First-principles data

compound & symmetry & case & method & remark & result \\
\hline
Ga4Al2P5Sb & P3m1 & - & DFT-HSE06 & - & softest optical mode frequency at q = 0 (negative if unstable) 42.93 cm⁻¹ \\
LiSnAs & R-3m & ε_biax = -3% in the (10-10) plane & SOGGA & - & volume per atom 21 Å³ per atom \\
Ga6N5As & P31m & - & GFN1-xTB (tight binding) & - & elastic modulus C44 37.80 GPa; ν_VRH 0.269; Vickers hardness H_V from an empirical formula 6.983 GPa; aggregate compressional wave velocity V_P 5.187 km/s; polycrystalline transverse sound velocity 2.917 km/s; θ_D from the mean sound velocity 397.7 K \\
Mn5Fe & P-62m & - & DFT-r2SCAN & doubtful: a missing or small moment may come from starting with too little spin, or none & formation energy per atom 0.5 eV per atom \\